{"formula": "an O vacancy with added S near the interface of Si4O5N2 on Si(001)", "case": "0.3 Å into the amorphous Si4O5N2 from interface 1", "xc": "HSE", "remark": "one site in one model", "net spin moment (charge state 0) [μB]": 0.00, "length of the S atom's shortest bond, to Si (charge state 0) [Å]": 2.075, "intrinsic atomic orbital (IAO) charge of the S atom (charge state 0) [e]": -0.41}